{"formula": "gaseous BCl2Br", "case": "name: bromodichloroborane", "xc": "binary-encounter-Bethe (BEB) theory on Hartree-Fock orbitals with an ωB97M-V threshold", "remark": "this method missed its lab check", "peak total electron-impact ionization cross section [Å²]": 11.2}
{"formula": "gaseous COBr", "case": "name: bromooxocarbon", "xc": "binary-encounter-Bethe (BEB) theory on Hartree-Fock orbitals with an ωB97M-V threshold", "remark": "this method missed its lab check", "peak total electron-impact ionization cross section [Å²]": 6.48}
{"formula": "gaseous SiEt2Cl", "case": "name: chlorodiethylsilicon", "xc": "binary-encounter-Bethe (BEB) theory on Hartree-Fock orbitals with an ωB97M-V threshold", "remark": "this method missed its lab check", "peak total electron-impact ionization cross section [Å²]": 17.3}
{"formula": "gaseous TiCl3(hmds)", "case": "name: (bis(trimethylsilyl)amido)trichlorotitanium", "xc": "binary-encounter-Bethe (BEB) theory on Hartree-Fock orbitals with an ωB97M-V threshold", "remark": "not checked against measurements", "peak total electron-impact ionization cross section [Å²]": 35.8, "electron energy at the peak of the ionization cross section [eV]": 74}
{"formula": "gaseous GeH2(CO)", "case": "name: carbonyldihydridogermanium", "xc": "binary-encounter-Bethe (BEB) theory on Hartree-Fock orbitals with an ωB97M-V threshold", "remark": "this method missed its lab check", "peak total electron-impact ionization cross section [Å²]": 7.08}
{"formula": "gaseous AlMe3(NH3)", "case": "name: amminetrimethylaluminium", "xc": "binary-encounter-Bethe (BEB) theory on Hartree-Fock orbitals with an ωB97M-V threshold", "remark": "this method missed its lab check", "peak total electron-impact ionization cross section [Å²]": 16.0}
{"formula": "gaseous MgEtCl", "case": "name: chloro(ethyl)magnesium", "xc": "binary-encounter-Bethe (BEB) theory on G0W0 levels//ωB97X-D3(BJ)", "remark": "this method missed its lab check", "peak total electron-impact ionization cross section [Å²]": 12.8}
{"formula": "gaseous Hhfac", "case": "name: hexafluoroacetylacetone (enol)", "xc": "binary-encounter-Bethe (BEB) theory on G0W0 levels//ωB97X-D3(BJ)", "remark": "this method missed its lab check", "peak total electron-impact ionization cross section [Å²]": 18.0}
{"formula": "gaseous In(OMe)", "case": "name: methoxoindium", "xc": "binary-encounter-Bethe (BEB) theory on Hartree-Fock orbitals with an ωB97M-V threshold", "remark": "this method missed its lab check", "peak total electron-impact ionization cross section [Å²]": 8.80}
{"formula": "gaseous MgCpPh", "case": "name: (cyclopentadienyl)(phenyl)magnesium", "xc": "binary-encounter-Bethe (BEB) theory on G0W0 levels//ωB97X-D3(BJ)", "remark": "this method missed its lab check", "peak total electron-impact ionization cross section [Å²]": 29.5}
{"formula": "gaseous HNMe2", "case": "name: dimethylamine", "xc": "binary-encounter-Bethe (BEB) theory on G0W0 levels//ωB97X-D3(BJ)", "remark": "this method missed its lab check", "peak total electron-impact ionization cross section [Å²]": 8.86}
{"formula": "gaseous ScFCl2", "case": "name: dichlorofluoroscandium", "xc": "binary-encounter-Bethe (BEB) theory on G0W0 levels//ωB97X-D3(BJ)", "remark": "not checked against measurements", "peak total electron-impact ionization cross section [Å²]": 11.2, "electron energy at the peak of the ionization cross section [eV]": 76}
{"formula": "gaseous LaCp2Br", "case": "name: bromobis(cyclopentadienyl)lanthanum", "xc": "binary-encounter-Bethe (BEB) theory on G0W0 levels//ωB97X-D3(BJ)", "remark": "not checked against measurements", "peak total electron-impact ionization cross section [Å²]": 34.3, "electron energy at the peak of the ionization cross section [eV]": 68}
{"formula": "gaseous Hf(vinyl)(OMe)3", "case": "name: trimethoxo(vinyl)hafnium", "xc": "binary-encounter-Bethe (BEB) theory on G0W0 levels//ωB97X-D3(BJ)", "remark": "not checked against measurements", "peak total electron-impact ionization cross section [Å²]": 24.9, "electron energy at the peak of the ionization cross section [eV]": 78}
{"formula": "gaseous SiBr2", "case": "name: dibromosilylene", "xc": "binary-encounter-Bethe (BEB) theory on G0W0 levels//ωB97X-D3(BJ)", "remark": "this method missed its lab check", "peak total electron-impact ionization cross section [Å²]": 12.2}
{"formula": "gaseous Ni(OH)(iPr-amd)", "case": "name: (N,N'-diisopropylacetamidinato)(hydroxo)nickel", "xc": "binary-encounter-Bethe (BEB) theory on Hartree-Fock orbitals with an ωB97M-V threshold", "remark": "not checked against measurements", "peak total electron-impact ionization cross section [Å²]": 27.5, "electron energy at the peak of the ionization cross section [eV]": 84}